Calculated properties

| formula | symmetry | case | theory | result |
|---|---|---|---|---|
| GaGeNi$_{3}$Si$_{4}$ | P3m1 | (0001) surface, sites: 2 | the study of adsorption in the RPA (on RPBE's orbitals and structures) | E(top) − E(best other site) for H in the RPA -0.09 eV; RPA site-preference energy of CO (top minus best other site) -0.13 eV |
| B2 PdSc | - | (110) surface, sites: 2 | the study of adsorption in the RPA (on RPBE's orbitals and structures) | E(top) − E(best other site) for H in the RPA 0.70 eV; RPA site-preference energy of CO (top minus best other site) 0.43 eV |
| Ge$_{2}$IrNi | P2$_{1}$/m | (011) surface, sites: 2 | the study of adsorption in the RPA (on RPBE's orbitals and structures) | E(top) − E(best other site) for H in the RPA -0.11 eV |